DFT results

orthorhombic La₃PSe₂ (Immm, #71), (001)-oriented surface, 12.8 Å thin film by PBEsol => electron work function 2.61 eV
La3MnGaS7 (P63), neutral O interstitial, 24-atom cell by HSEsol (remark: not the ground state) => calculated widest band gap in the vicinity of the Fermi level 2.586 eV, calculated E_LUMO − E_HOMO 2.586 eV, net magnetic moment of the simulation cell (spin only) 10 μ_B, max. atomic spin moment m_s 4.475 μ_B
cubic Mo₃Zn (Pm-3n, #223), vanadium replacing Mo, site fraction 1/24 by r²SCAN => average DOS within approximately ±0.4 eV of the Fermi level 0.711 states/eV per atom
hexagonal cesium nickel tribromide (P6₃/mmc, #194), neutral H interstitial, 30-atom supercell by HSE06 (remark: doubtful) => calculated widest band gap in the vicinity of the Fermi level 3.155 eV, calculated E_LUMO − E_HOMO 3.155 eV, net magnetic moment of the simulation cell (spin only) 9 μ_B, max. atomic spin moment m_s 1.615 μ_B
monoclinic GeAsSe (C2/m, #12), isolated sheet, N = 2 layers by HSE06+D3 => ionization potential 5.23 eV
tetragonal Y₂Pt₂In (P4/mbm, #127), (100)-oriented surface, 3.8 Å thin film by HSE06 => calculated VBM–CBM gap 0.00 eV
tetragonal WCo₂Pt (I-4m2, #119), neutral Co vacancy (site 2 of 2), 36-atom supercell by PBEsol => average DOS within approximately ±0.4 eV of the Fermi level 0.992 states/eV per atom, spin polarization near the Fermi level -30.78 %, net magnetic moment of the simulation cell (spin only) 10.97 μ_B, max. atomic spin moment m_s 1.019 μ_B
monoclinic MgAg₈Sn₂ (C2/m, #12), (110)-oriented surface, 11.8 Å thin film by HSE06 => electron work function 4.16 eV
cubic Co₅Se₈ (F-43m, #216), (001)-oriented surface, 9.7 Å thin film by HSE06 (remark: doubtful: it includes the strain energy of another functional's geometry) => γ_surf 0.34 J/m²
Ni₄Au₂Si₇, (001)-oriented film, ≈8 Å thick, Ni → Co substitution at the outermost Ni sites by TM => average DOS within approximately ±0.2 eV of the Fermi level 0.583 states/eV per atom
cubic Ta₂VFe (Fm-3m, #225), (110)-oriented surface, 10.8 Å thin film by HSE06 => electron work function 4.68 eV
Pt2NiCu3 (C2/m), (110) surface, 10.1 Å film by vdW-DF-C09 => average DOS within approximately ±0.2 eV of the Fermi level 0.852 states/eV per atom
tetragonal La₂H₅ (I4₁/amd, #141), (110)-oriented surface, 9.7 Å thin film by PBEsol => average DOS within approximately ±0.2 eV of the Fermi level 0.265 states/eV per atom
delafossite copper(I) aluminate (R-3m, #166), Ir replacing Al, site fraction 1/7 by B1WC => calculated widest band gap in the vicinity of the Fermi level 3.030 eV, calculated E_LUMO − E_HOMO 3.030 eV
NiAs-type SnCu, Sb replacing Sn, site fraction 1/16 by r²SCAN => length of lattice vector a 4.141 Å, c 5.027 Å, mean distance between the dopant and its 6 nearest neighbours 2.690 Å, relative change in volume per atom 0.210 %
Zn₂In₃, (100)-oriented film, ≈11 Å thick, In → Mg substitution at the outermost In sites by r²SCAN (remark: doubtful) => electron work function 3.92 eV
Hf8Ti4Os3Ru (I4/mmm) by r²SCAN => average DOS within approximately ±0.4 eV of the Fermi level 1.036 states/eV per atom
Ca2Mg3Ga (R-3m) by HSE06 => average DOS within approximately ±0.4 eV of the Fermi level 0.504 states/eV per atom
cubic AgAuPdSn (F-43m, #216), (110)-oriented surface, 4.6 Å thin film by HSE06 (remark: doubtful) => electron work function 4.37 eV
triclinic Ca₂MoN₃ (P-1, #2), (001)-oriented surface, 11.8 Å thin film by r2SCAN+D3(BJ) => calculated lowest direct bandgap 1.650 eV
orthorhombic TiCo (Cmcm, #63) by HSEsol => average DOS within approximately ±0.4 eV of the Fermi level 0.296 states/eV per atom
hexagonal EuHg₃ (P6₃/mmc, #194), (0001)-oriented surface, 7.6 Å thin film by r²SCAN (remark: not the ground state) => spin polarization near the Fermi level 26.84 %, max. atomic spin moment m_s 7.067 μ_B
monoclinic Ga₃AlN₂As₂ (Cm, #8), (010)-oriented surface, 3.5 Å thin film by HSE06 => calculated VBM–CBM gap 3.12 eV
tetragonal BaMnFeP₂ (I-4m2, #119), (100)-oriented surface, 5.7 Å thin film by r²SCAN => γ_surf 1.01 J/m²